Task: estimate the hybrid DFT (HSE06) result for Rh on Si's site in 4H-SiC in P63mc (4H polytype, charge -1, spin 1, on the hexagonal site of Si, about Cs symmetry, nucleus: Si with 4 C at 1.85 to 1.89 Å, 3.08 Å from the atom with the most spin, mean of 2 alike) (remark: the ground state is unsure; the isotropic part lacks core polarization).
Answer: smallest-magnitude principal value of the ²⁹Si hyperfine tensor -7.89 MHz, ²⁹Si hyperfine parameter A2 (principal values ordered by magnitude) -8.21 MHz and silicon-29 hyperfine interaction along the principal axis of strongest coupling -9.39 MHz

Task: estimate the hybrid DFT (HSE06) result for the Al_Si–Al_Si pair in Si₂N₂O in Cmc2₁, no. 36 (charge -1, spin 1/2, about C1 symmetry, nucleus: Si with 1 O at 1.62 Å and 3 N at 1.71 to 1.73 Å, 1.73 Å from the atom with the most spin) (remark: the isotropic part lacks core polarization).
Answer: smallest-magnitude principal value of the ²⁹Si hyperfine tensor 30.3 MHz, ²⁹Si hyperfine parameter A2 (principal values ordered by magnitude) 31.5 MHz and silicon-29 hyperfine interaction along the principal axis of strongest coupling 31.7 MHz

Task: estimate the hybrid DFT (HSE06) result for the Zn_Si–Crᵢ pair in Si (charge +1, spin 3/2, about C3v symmetry, nucleus: Si with 4 Si at 2.35 to 2.36 Å, 4.7 Å from the atom with the most spin, mean of 3 alike) (remark: may be spin-contaminated; the isotropic part lacks core polarization).
Answer: smallest-magnitude principal value of the ²⁹Si hyperfine tensor -2.66 MHz, ²⁹Si hyperfine parameter A2 (principal values ordered by magnitude) -2.77 MHz and silicon-29 hyperfine interaction along the principal axis of strongest coupling -3.09 MHz